formula	case	functional	remark	result
indium zinc oxide (amorphous, 1 In per 2 Zn)	Zn atom (neighbours O at 1.96, 2.01 and 2.06 Å; nearest metal Zn at 2.63 Å; 1.77 Å from the defect) with the most spin in its sphere at an O vacancy (charge +1; the missing O was bonded to 3 Zn; nearest metals Zn at 1.7 Å, Zn at 1.8 Å, Zn at 2.1 Å, Zn at 2.9 Å and Zn at 3.2 Å)	LAK on r2SCAN geometries	a learned potential made the glass; it may ionize in a larger cell; this form is never the stable one in HSE06	integrated s spin density within the atom's PAW sphere 0.066 electrons; p-projected spin density integrated over the atomic PAW sphere 0.056 electrons; d component of the site-projected spin magnetisation (PAW sphere) 0.006 electrons
a-InGaZnO (In:Ga:Zn = 2:1:3)	In atom (neighbours O at 2.13, 2.14, 2.21 and 2.23 Å; nearest metal Zn at 3.04 Å; 2.05 Å from the defect) with the most spin in its sphere at an O vacancy (charge +1; the missing O was bonded to 2 In and 2 Zn; nearest metals Zn at 2.0 Å, In at 2.0 Å, In at 2.4 Å, Zn at 2.8 Å and In at 3.4 Å)	r²SCAN	a learned potential made the glass; it may ionize in a larger cell; this form is never the stable one in HSE06	integrated s spin density within the atom's PAW sphere 0.129 electrons; p-projected spin density integrated over the atomic PAW sphere 0.061 electrons; d component of the site-projected spin magnetisation (PAW sphere) 0.005 electrons
indium zinc oxide (amorphous, 2 In per 1 Zn)	O atom (neighbours Zn at 1.96 Å (which has 4 O), Zn at 1.97 Å (3 O), In at 2.19 Å (6 O), In at 2.41 Å (6 O); 3.52 Å from the defect) at an O vacancy (charge +1; the missing O was bonded to 1 In and 2 Zn; nearest metals Zn at 1.8 Å, In at 2.1 Å, Zn at 2.5 Å, In at 3.5 Å and In at 3.5 Å)	r²SCAN	a learned potential made the glass; this form is never the stable one in HSE06	integrated s spin density within the atom's PAW sphere 0.004 electrons; p-projected spin density integrated over the atomic PAW sphere 0.050 electrons
amorphous In-Zn oxide (In:Zn = 1:5)	In atom (neighbours O at 2.09, 2.10, 2.14, 2.20 and 2.57 Å; nearest metal Zn at 2.95 Å; 2.24 Å from the defect) at an O vacancy (charge +1; the missing O was bonded to 3 In; nearest metals In at 2.0 Å, In at 2.0 Å, In at 2.2 Å, Zn at 3.2 Å and Zn at 3.2 Å)	HSE06 on r2SCAN geometries	a learned potential made the glass; it may ionize in a larger cell; this form is never the stable one in HSE06	integrated s spin density within the atom's PAW sphere 0.018 electrons; p-projected spin density integrated over the atomic PAW sphere 0.022 electrons; d component of the site-projected spin magnetisation (PAW sphere) 0.010 electrons
gallium zinc oxide (amorphous, 1 Ga per 2 Zn)	Ga atom (neighbours O at 1.87, 1.93, 1.97, 2.00 and 2.02 Å; nearest metal Ga at 2.80 Å; 5.02 Å from the defect) at an O vacancy (charge +1; the missing O was bonded to 4 Zn; nearest metals Zn at 1.7 Å, Zn at 1.7 Å, Zn at 2.2 Å, Zn at 3.2 Å and Zn at 3.3 Å)	LAK on r2SCAN geometries	a learned potential made the glass; the structure isn't a minimum in HSE06; this form is never the stable one in HSE06	integrated s spin density within the atom's PAW sphere 0.002 electrons; p-projected spin density integrated over the atomic PAW sphere 0.002 electrons; d component of the site-projected spin magnetisation (PAW sphere) 0.001 electrons
In2O3 with an amorphous structure	In atom (neighbours O at 2.17, 2.18, 2.20, 2.24 and 2.26 Å; nearest metal In at 3.17 Å; 1.98 Å from the defect) at an O vacancy (charge +1; the missing O was bonded to 3 In; nearest metals In at 1.9 Å, In at 2.0 Å, In at 2.9 Å, In at 3.6 Å and In at 3.7 Å)	r²SCAN	a learned potential made the glass; it may ionize in a larger cell; this form is never the stable one in HSE06	integrated s spin density within the atom's PAW sphere 0.046 electrons; p-projected spin density integrated over the atomic PAW sphere 0.032 electrons; d component of the site-projected spin magnetisation (PAW sphere) 0.006 electrons
low-density amorphous InGaZnO4 (5.24 g/cm³)	H atom (neighbours Zn at 1.66 Å (which has 3 O), In at 1.97 Å (4 O); nearest O at 2.55 and 2.59 Å) at an O vacancy holding one H (charge 0; as H on metal; the missing O was bonded to 1 Ga and 2 Zn; nearest metals Ga at 1.7 Å, Zn at 1.8 Å, Zn at 1.8 Å, In at 3.1 Å and Zn at 3.5 Å)	HSE06 on r2SCAN geometries	a learned potential made the glass; it may ionize in a larger cell; this form is never the stable one in HSE06	integrated s spin density within the atom's PAW sphere 0.023 electrons
amorphous Ga-Zn oxide (Ga:Zn = 1:1)	Zn atom (neighbours O at 1.92, 1.99 and 2.04 Å; nearest metal Ga at 2.54 Å; 1.7 Å from the defect) at an O vacancy holding one H (charge 0; as H on metal; the missing O was bonded to 1 Ga and 2 Zn; nearest metals Ga at 1.6 Å, Zn at 1.7 Å, Zn at 2.3 Å, Ga at 3.2 Å and Ga at 3.4 Å)	HSE06 on r2SCAN geometries	a learned potential made the glass; this form is never the stable one in HSE06	integrated s spin density within the atom's PAW sphere 0.084 electrons; p-projected spin density integrated over the atomic PAW sphere 0.074 electrons; d component of the site-projected spin magnetisation (PAW sphere) 0.006 electrons
Ga2O3 with an amorphous structure	Ga atom (neighbours O at 1.85, 1.85, 1.87 and 1.88 Å; nearest metal Ga at 3.09 Å; 4.12 Å from the defect) at an O vacancy (charge +1; the missing O was bonded to 3 Ga; nearest metals Ga at 1.8 Å, Ga at 2.1 Å, Ga at 3.0 Å, Ga at 3.2 Å and Ga at 3.3 Å)	r²SCAN	a learned potential made the glass; this form is never the stable one in HSE06	integrated s spin density within the atom's PAW sphere 0.002 electrons; p-projected spin density integrated over the atomic PAW sphere 0.002 electrons; d component of the site-projected spin magnetisation (PAW sphere) 0.001 electrons
indium gallium oxide (amorphous, 1 In per 5 Ga)	O atom (neighbours Ga at 1.88 Å (which has 4 O), Ga at 2.00 Å (4 O), Ga at 2.01 Å (4 O); 1.76 Å from the defect) at an O vacancy holding one H (charge 0; as H on metal; the missing O was bonded to 3 Ga; nearest metals Ga at 1.7 Å, Ga at 1.9 Å, Ga at 2.2 Å, In at 3.1 Å and Ga at 3.4 Å)	HSE06 on r2SCAN geometries	a learned potential made the glass; this form is never the stable one in HSE06	integrated s spin density within the atom's PAW sphere 0.012 electrons; p-projected spin density integrated over the atomic PAW sphere 0.060 electrons
indium gallium oxide (amorphous, 1 In per 2 Ga)	O atom (neighbours Ga at 1.84 Å (which has 3 O), Ga at 1.89 Å (5 O), Ga at 1.90 Å (4 O); 2.74 Å from the defect) at an O vacancy (charge +1; the missing O was bonded to 2 In and 2 Ga; nearest metals Ga at 1.8 Å, In at 2.1 Å, In at 2.2 Å, Ga at 2.5 Å and Ga at 3.8 Å)	LAK on r2SCAN geometries	a learned potential made the glass; this form is never the stable one in HSE06	integrated s spin density within the atom's PAW sphere 0.007 electrons; p-projected spin density integrated over the atomic PAW sphere 0.057 electrons
a-InGaZnO (In:Ga:Zn = 3:2:1)	H atom (neighbours Ga at 1.57 Å (which has 3 O), Zn at 1.93 Å (4 O); nearest O at 2.43 and 2.63 Å) at an O vacancy holding one H (charge 0; as H on metal; the missing O was bonded to 1 Ga and 3 Zn; nearest metals Zn at 1.7 Å, Ga at 1.8 Å, Zn at 2.0 Å, In at 3.2 Å and Ga at 3.5 Å)	HSE06 on r2SCAN geometries	a learned potential made the glass; this form is never the stable one in HSE06	integrated s spin density within the atom's PAW sphere 0.001 electrons
a-InGaZnO (In:Ga:Zn = 4:2:3)	In atom (neighbours O at 2.10, 2.12, 2.19, 2.22 and 2.26 Å; H at 2.01 Å; nearest metal Zn at 3.03 Å; 2.01 Å from the defect) at interstitial H (charge 0; as H on metal; nearest metals In at 2.0 Å, In at 2.2 Å, Ga at 2.3 Å, In at 2.5 Å and In at 3.3 Å)	LAK on r2SCAN geometries	a learned potential made the glass; this form is never the stable one in HSE06	integrated s spin density within the atom's PAW sphere -0.001 electrons; p-projected spin density integrated over the atomic PAW sphere 0.016 electrons; d component of the site-projected spin magnetisation (PAW sphere) 0.014 electrons
indium gallium oxide (amorphous, 3 In per 1 Ga)	In atom (neighbours O at 2.14, 2.19, 2.21, 2.25 and 2.34 Å; nearest metal Ga at 3.04 Å; 2.11 Å from the defect) at an O vacancy (charge +1; the missing O was bonded to 1 In and 2 Ga; nearest metals Ga at 1.7 Å, In at 2.1 Å, Ga at 2.4 Å, Ga at 2.7 Å and Ga at 3.5 Å)	HSE06 on r2SCAN geometries	a learned potential made the glass; this form is never the stable one in HSE06	integrated s spin density within the atom's PAW sphere 0.049 electrons; p-projected spin density integrated over the atomic PAW sphere 0.039 electrons; d component of the site-projected spin magnetisation (PAW sphere) 0.010 electrons
a-InGaZnO (In:Ga:Zn = 5:1:6)	In atom (neighbours O at 2.04, 2.08, 2.12, 2.20 and 2.24 Å; nearest metal In at 3.02 Å; 3.03 Å from the defect) at interstitial H (charge 0; as H on metal; nearest metals Zn at 1.7 Å, Zn at 1.7 Å, In at 3.0 Å, Ga at 3.3 Å and Zn at 3.7 Å)	LAK on r2SCAN geometries	a learned potential made the glass; the structure isn't a minimum in HSE06; this form is never the stable one in HSE06	integrated s spin density within the atom's PAW sphere -0.002 electrons; p-projected spin density integrated over the atomic PAW sphere -0.002 electrons; d component of the site-projected spin magnetisation (PAW sphere) 0.000 electrons
indium zinc oxide (amorphous, 1 In per 3 Zn)	Zn atom (neighbours O at 1.94, 1.97, 2.03 and 2.24 Å; nearest metal Zn at 2.75 Å; 2.28 Å from the defect) at an O vacancy (charge +1; the missing O was bonded to 2 In and 2 Zn; nearest metals In at 1.8 Å, Zn at 2.3 Å, In at 2.6 Å, Zn at 3.2 Å and Zn at 3.3 Å)	LAK on r2SCAN geometries	a learned potential made the glass; it may ionize in a larger cell; this form is never the stable one in HSE06	integrated s spin density within the atom's PAW sphere 0.002 electrons; p-projected spin density integrated over the atomic PAW sphere 0.004 electrons; d component of the site-projected spin magnetisation (PAW sphere) 0.007 electrons